r²SCAN gives InGa2N3 (Cmc2_1, No. 36) (at T = 300 K) a frequency below which heat is carried (50%) of 72 cm-1 and a frequency below which heat is carried (90%) of 195 cm-1.
r2SCAN+rVV10 predicts that cinnabar-type HgSe (P3221) has an isochoric specific heat at 298 K of 0.173 J/(g K).
HSE06+SOC gives AgScCr2O8 (I-4m2, No. 119) a undoped conductivity over relaxation time (a, 900 K) of 0.00013 ×10¹⁸ per Ω m s and a undoped conductivity over relaxation time (c, 900 K) of 0.00013 ×10¹⁸ per Ω m s.
r2SCAN+rVV10 and r2SCAN gives BaCaZnP2 (Cmc2_1, No. 36) an elastic constant (C11) of 120 GPa, an elastic constant (C12) of 41.5 GPa, an elastic constant (C13) of 27.9 GPa, an elastic constant (C22) of 104 GPa, an elastic constant (C23) of 35.8 GPa and an elastic constant (C33) of 70.5 GPa.